{"formula": "CdSeO3·H2O", "sg": "Pnma, #62", "xc": "r²SCAN+rVV10", "bulk modulus [GPa]": 31}
{"formula": "TbNiIn", "sg": "P-62m, #189", "xc": "DFT-r2SCAN", "bulk modulus [GPa]": 93}
{"formula": "YbCu4Al8", "sg": "I4/mmm, #139", "xc": "DFT-r2SCAN", "bulk modulus [GPa]": 111}
{"formula": "Sc4Cu3In", "sg": "R-3m", "xc": "DFT-r2SCAN", "bulk modulus [GPa]": 89}